At the DFT-HSE06 level, an isolated sheet of monoclinic SnHfSe₃ (P2₁/m, monoclinic) (layer count 2) shows an ionisation energy of 5.13 eV.
According to optB88-vdW, a Ge_Te center in trigonal PtTe₂ (P-3m1, trigonal) (1 out of 18) (remark: doubtful: it includes the strain energy of another functional's geometry) has a substitutional energy of 0.24 eV.